DFT results

wurtzite GaN [P63mc], Sr on Ga's site, charge 0, spin 1/2, about Cs symmetry, nucleus: Ga with 4 N at 1.92 to 1.98 Å, 1.98 Å from the atom with the most spin / r2SCAN on HSE06 geometries / quadrupole coupling eQVzz/h of ⁶⁹Ga: 24.1 MHz / net spin on the atom (in its Voronoi cell): -0.006 electrons